Computed values

compound & system & functional & remark & shift of the onset of the O K-edge absorption (relative to the same atom without the defect) [eV] & shift of the centroid of the O K-edge absorption (relative to the same atom without the defect) [eV] \\
\hline
a-InGaZnO$_4$ (low density, 4.75 g/cc) & O atom (of a hydroxyl; neighbours In at 2.23 Å (which has 5 O), In at 2.26 Å (5 O), Zn at 2.37 Å (4 O); H at 0.966 Å; 0.97 Å from the defect) at interstitial H (charge +1; as a hydroxyl; nearest metals In at 2.7 Å, In at 2.8 Å, Zn at 2.9 Å, In at 3.2 Å and In at 3.6 Å) & r²SCAN with half a core hole & such values missed their lab check; a learned potential made the glass; includes a lasting rearrangement of the glass & 2.56 & 1.58 \\